We ran HSE06 on r2SCAN geometries on an O atom (bonded to 1 Ga and 3 Zn; 3.05 Å from the defect) at an O vacancy holding two H (charge 0; as two H on metals; the missing O was bonded to 2 In, 1 Ga and 1 Zn; nearest metals Ga at 1.7 Å, Zn at 2.0 Å, In at 2.2 Å, In at 2.6 Å and Zn at 3.3 Å) in amorphous InGaZnO4 (cooled at 3 K/ps) (remark: such values missed their lab check; a learned potential made the glass) and found that its ¹⁷O quadrupolar coupling constant C_Q is 2.55 MHz.